The reaction Si-O + HCl → Si-Cl + H-O of one molecule with one Si-O bond in amorphous SiO2 with one OH group to six Si (modelled as Si36O75H6) (at one 1.61 Å bond picked for a low product, with the attacked Si bonded to 4 O, and the leaving O to 2 Si at an angle of 141° to the bond) was studied in transition-state theory on r2SCAN+rVV10 (remark: not checked against measurements; the glass is a bond-switching model; may be several orders of magnitude too high; no tunnelling or back reaction), where its log10(k/s⁻¹) at 25 °C, with the molecule already next to the bond equals -10.1 and its base-10 logarithm of the per-bond reaction rate in s⁻¹ under equilibrium with the gas phase (p = 1 bar, T = 25 °C) equals -13.7.

the gas-phase reaction Al(CH3CH(CH2)CH3)F2 → Al(CH3)F2 + CH3CHCH2 was studied in transition-state theory on ωB97M(2)//PBE0-D3(BJ) with Lindemann falloff (remark: the same calculation in ωB97M-V missed its lab check on main-group rates), where its log10 of the first-order rate constant in s⁻¹ at 300 °C under 100 Pa of N2 equals -1.8.

Within RPBE + harmonic transition-state theory on rescaled rev-vdW-DF2 geometries and vibrations, inward diffusion of N at the Al/Ir-terminated IrAl(110) surface (2.0 N atoms/nm², from its most stable site up to 2.15 Å deep to that 2.15 to 4.3 Å deep) (remark: not checked against measurements) is found to have a log10 k (k in s⁻¹) at 200 °C of 1.5, a log10 k (k in s⁻¹) at 300 °C of 3.5 and a log10 k (k in s⁻¹) at 400 °C of 4.9.

Within transition-state theory on ωB97M-V//PBE0-D3(BJ) with Lindemann falloff, the gas-phase reaction Al(N(CH3)2)2(CH3) → AlH(N(CH3)2)(CH3) + CH3NCH2 (remark: this method missed its lab check on main-group rates) is found to have a log10 of the first-order rate constant in s⁻¹ at 300 °C under 100 Pa of N2 of -3.2.